## the aqueous cleavage of the Y-O bond of Y(OH)2(H2O)-OY(OH)2(H2O) (a cluster model of Y2O3) by water, 3 further explicit waters, in pure water, hydrolysis
r²SCAN-D4/SMD//B3LYP-D4 results
remark: this method missed its lab check; rough, as its top isn't a saddle; the metal has fewer neighbors than in many solids, so may react far more easily than its film; the metal may hold too few waters; ωB97M-V's barriers on metals are below measured ones; forms with a further bridge, which can be much lower, were left out
ΔG‡ at 25 °C (maximum rise in G from the reactants or any prior minimum): 33.2 kJ/mol
common logarithm of the transition-state theory (TST) rate per bond per second in pure water at 25 °C: 7.0

## aqueous cleavage of the Si-O bond of Si-OH at a corner of the cage Si4O6, whose other corners bear H (a cluster model of SiO2) by HF with H3O⁺, microsolvated by 3 additional H2O, c(preassociated etchant) = 1 mol/L, associative path
PBE0-D3(BJ)/SMD//B3LYP-D4 results
remark: this method missed its lab check
ΔG‡ at 25 °C (maximum rise in G from the reactants or any prior minimum): 51.8 kJ/mol
base-10 logarithm of the per-bond Eyring rate in s⁻¹ at 25 °C and a pre-associated etchant concentration of 1 mol L⁻¹: 3.7